{"compound": "CdClI", "system": "F_{Cl} center in a sheet, 1/12 substitution", "method": "PBEsol", "energy of substitution [eV]": -1.36}